When NaIrSi₃ (space group I4mm) is calculated with DFT-PBE, the atomic volume is 17 Å³ per atom.
We ran r2SCAN+rVV10 on Ti₂CS₂ (space group I4/mmm) and found that its atomic volume is 18 Å³ per atom.
We ran DFT-PBEsol on TaNbAsP (space group Imm2) (-3.6% (010) biaxial strain) and found that its atomic volume is 16 Å³ per atom.
We ran PBE+D3(BJ) on InGa3Te4 (space group P3m1) and found that its atomic volume is 31 Å³ per atom.
When Cs₂AuPI₆ (space group P4/mmm) is calculated with PET-OMAD-S (machine-learned potential), the atomic volume is 37 Å³ per atom.
When Cd₂SeTe (space group R3m) is calculated with MACE-MPA-0 (machine-learned potential), the atomic volume is 33 Å³ per atom.
We ran DFT-PBE on Mo₃Co (space group P4/mmm) and found that its atomic volume is 15 Å³ per atom.
When CaTiO₂S (space group P4/mmm) is calculated with DFT-PBE, the atomic volume is 15 Å³ per atom.